DFT results

According to r²SCAN+rVV10, a free-standing 2D crystal of 1T-HfSe2 (P-3m1, trigonal) (number of layers: 1) has an electron affinity of 4.98 eV.

At the WC level, NiAs-type PdTe shows a density of states within about 0.4 eV of the Fermi level of 0.504 states/eV per atom.

According to WC, the (0001) surface of Fe2O3 (R-3c, rhombohedral) (6.6 Å thick) has a magnetic moment of 0.93 μB/atom.

According to PET-OMat-S (machine-learned potential), Ag3Zn (C2/m, monoclinic) has a bulk modulus of 88 GPa.